First-principles data

cubic Fe5Al8 in I-43m, cubic | PBEsol | heat of formation: -0.3 eV per atom
orthorhombic Nb2TiVS2O6 in Amm2, orthorhombic | AM05 (remark: doubtful: it includes the strain energy of another functional's geometry) | heat of formation: -2.1 eV per atom
GdCu in Pm-3m | r²SCAN | heat of formation: -0.1 eV per atom
orthorhombic RuCoNiCu2Al5 in Amm2, orthorhombic | HSE06 | heat of formation: -0.6 eV per atom
monoclinic Rh2Pt4In7Sn in Pm, monoclinic | vdW-DF2 (remark: doubtful: it includes the strain energy of another functional's geometry) | heat of formation: -0.2 eV per atom
monoclinic Y2OBr2 in C2/m, monoclinic | r2SCAN+D3(BJ) | heat of formation: -2.6 eV per atom
trigonal LaSnSbO6 in P-31m, trigonal | r²SCAN | heat of formation: -2.4 eV per atom
monoclinic ZnCdO4 in P21/c, monoclinic | MACE-MPA-0 (machine-learned potential) | heat of formation: -0.8 eV per atom
rhombohedral Mg4Pd5Bi4 in R3m, rhombohedral | r²SCAN | heat of formation: -0.5 eV per atom
orthorhombic VZn3Pt5 in Imm2, orthorhombic | HSE06 (remark: doubtful: the cells may be in different spin or electronic states, so their differences needn't come from the stated change) | heat of formation: -0.5 eV per atom
monoclinic cadmium pyrotantalate in C2/m, monoclinic | optB88-vdW (remark: doubtful: it includes the strain energy of another functional's geometry) | heat of formation: -2.6 eV per atom
Sn2GeBr6 in P-31m | r2SCAN+rVV10 | heat of formation: -0.9 eV per atom
cubic NaCaCoH6 in F-43m, cubic | HSE06 | heat of formation: -0.5 eV per atom
monoclinic AgZnInSe3 in Cm, monoclinic | PBEsol | heat of formation: -0.5 eV per atom
rhombohedral Rb5CuSb2 in R-3m, rhombohedral | HSE06 | heat of formation: -0.4 eV per atom
rhombohedral zinc germanate in R-3, rhombohedral | PBEsol+D3(BJ) (remark: doubtful: it includes the strain energy of another functional's geometry) | heat of formation: -1.5 eV per atom
monoclinic Hg2InSe in C2/m, monoclinic | N12 (remark: doubtful: it includes the strain energy of another functional's geometry) | heat of formation: -0.1 eV per atom
orthorhombic Mg7Pt2Au2 in Imm2, orthorhombic | HSE06 (remark: doubtful: it includes the strain energy of another functional's geometry) | heat of formation: -0.6 eV per atom
cadmium metagermanate ilmenite | MACE-MPA-0 (machine-learned potential) | heat of formation: -1.6 eV per atom
orthorhombic KLi2Sb in Pmmn, orthorhombic | PBEsol | heat of formation: -0.6 eV per atom
cubic Sr2AgBi in Fm-3m, cubic | r²SCAN | heat of formation: -0.7 eV per atom
V5Si in Cmmm | PBEsol | heat of formation: -0.3 eV per atom
monoclinic Sr3CaAu2Zn6 in Pm, monoclinic | r²SCAN | heat of formation: -0.4 eV per atom
Zn2GaNO2 in Cmc21 | HSE06 | heat of formation: -1.2 eV per atom
Fe13Si2 in C2/m | SevenNet-l3i5 (machine-learned potential) | heat of formation: -0.2 eV per atom
KRhTe2 in R3m | r²SCAN | heat of formation: -0.7 eV per atom
LaSn2O6 in I-42m | PBEsol | heat of formation: -1.9 eV per atom
monoclinic HfPt4S2Se8 in Cm, monoclinic, two-dimensional (2D) nanosheet, 1 ML | rVV10 | heat of formation: -0.4 eV per atom
tetragonal TiIrGa5 in P4/mmm, tetragonal | HSE06 | heat of formation: -0.4 eV per atom
rhombohedral Zr4CuC2N in R-3m, rhombohedral | PBEsol | heat of formation: -1.0 eV per atom
monoclinic In4Al4Se3S5 in Pm, monoclinic | rev-vdW-DF2 | heat of formation: -0.8 eV per atom
monoclinic CuAu3Ag6 in C2, monoclinic | r²SCAN | heat of formation: 0.0 eV per atom